V5IrGa2 in I4/mmm
functional: SevenNet-0 (machine-learned potential)
remark: doubtful: it relaxed to a cell whose proportions differ from the given one's by over 8%
formation energy per atom: -0.34 eV/atom

orthorhombic LaCo2GeN in Cmcm
functional: DFT-LDA
remark: doubtful: it includes the strain energy of another functional's geometry
formation energy per atom: -0.82 eV/atom